{"formula": "orthorhombic MgRhSi2 (010) surface", "sg": "Cmcm", "case": "17.9 Å film", "xc": "r²SCAN+D3(BJ)-ATM", "calculated band gap [eV]": 0.00}